DFT results

formula & case & theory & remark & ¹¹⁵In quadrupole coupling C_Q (eQV_zz/h) [MHz] \\
\hline
a-In–Ga–Zn–O with cation ratio In:Ga:Zn = 5:1:6 & In atom (bonded to 4 O at 2.04 to 2.18 Å), defect-free, quenched sample 3 & HSE06 on r²SCAN geometries & such values missed their lab check, which had only other elements; a learned potential made the glass & 360 \\